We ran DFT-r2SCAN on the Mo-Mo pair (Mo on Cu's site) in Cu in Fm-3m (108-site supercell, 3.65 Å apart, on lattice sites 3.57 Å apart, sharing 4 host neighbours) and found that its magnetic moment of Mo is 0.00 μB.